Calculated properties

1. GaAlTe3 (space group No. 9): LAK (remark: doubtful: it includes the strain energy of another functional's geometry) formation enthalpy -0.44 eV per atom